Crystal & Theory & Remark & Vt shift [V] & Added stack thickness Δt [angstrom] & ΔE per cation vs. crystalline oxide [eV] \\
\hline
amorphous-SiO2/mostly crystalline HfO2 interface with an oxide layer of Y and Li in a 75:25 ratio & r2SCAN & a learned potential made the glass & -0.529 & 2.146 & -0.243 \\
amorphous SiO2/largely crystalline HfO2 with a mixed oxide layer of 50% Ga and 50% In at 10.9×10¹⁴ cations/cm² & r2SCAN & a learned potential made the glass; this method failed its lab check & -0.045 & 3.326 & 0.282 \\
amorphous-SiO2/mostly crystalline HfO2 interface with an oxide layer of Lu and Yb in a 50:50 ratio & r2SCAN & a learned potential made the glass & -0.288 & 2.426 & 0.144 \\
amorphous-SiO2/mostly crystalline HfO2 interface with an oxide layer of U and Zr in a 50:50 ratio & r2SCAN & a learned potential made the glass & -0.184 & 3.371 & 0.351 \\